First-principles data

According to PBEsol, ScPtRh₂ (P4/mmm, #123) (at p = 10 GPa) has a lowest optical phonon at the zone centre (negative if imaginary) of 164.9 cm⁻¹.